1. Mg3ZnO4 (Cmmm), +1% uniaxial strain along [100]: DFT-PBE lattice constant a 6.095 Å, lattice constant b 8.501 Å, lattice constant c 3.023 Å, density 4.290 g/cm³, mean distance to the nearest neighbour 2.118 Å, shortest distance from Zn to its first shell of neighbours 2.147 Å
2. W2MoS5Se, sheet: DFT-PBEsol lattice constant a 5.480 Å, lattice constant b 9.493 Å, mean distance to the nearest neighbour 2.408 Å, height between the outermost atoms 3.287 Å, shortest distance from S to its first shell of neighbours 2.392 Å, longest distance from S to its first shell of neighbours 2.401 Å
3. Ba2BiNbO6 (P4/mmm), at 6 GPa: DFT-PBE lattice constant a 4.266 Å, lattice constant c 8.508 Å, density 7.212 g/cm³, mean distance to the nearest neighbour 2.242 Å, shortest distance from Nb to its first shell of neighbours 1.917 Å, longest distance from Nb to its first shell of neighbours 2.133 Å
4. Nb2SrO6 (P4/mmm, tetragonal), +0.75% (001) biaxial strain: DFT-PBEsol lattice constant a 3.954 Å, lattice constant c 7.921 Å, density 4.954 g/cm³, mean distance to the nearest neighbour 2.048 Å, shortest distance from Sr to its first shell of neighbours 2.703 Å, longest distance from Sr to its first shell of neighbours 2.796 Å [experiment: unstrained Nb2SrO6 (monoclinic, P21/c): density 5.11 g/cm³ (298 K)]